First-principles data

Compound  System  Method  Remark  Apparent activation energy relative to the gas-phase reactant [eV]
the reaction HCOOH* → CHOH* + O* on Ru(0001) precovered with 1.3 hfac per nm²  1.59 nm² cell, hfac: hexafluoroacetylacetonate  r2SCAN+rVV10//rev-vdW-DF2  the same calculation in rev-vdW-DF2 missed its lab check on clean surfaces' barriers; any barrier to entering the layer is left out  -0.29